Pb2BrClF2 in P21/m / r2SCAN / atomic volume 21.4 A^3/atom